Simulation summary

With r²SCAN+rVV10, we obtain for orthorhombic Sn2Sr5As6 [Pbam] (at 300 K) a lattice thermal conductivity within one 100 nm grain (a) of 0.96 W/(m K), a lattice thermal conductivity within one 100 nm grain (b) of 0.96 W/(m K) and a lattice thermal conductivity within one 100 nm grain (c) of 2.3 W/(m K).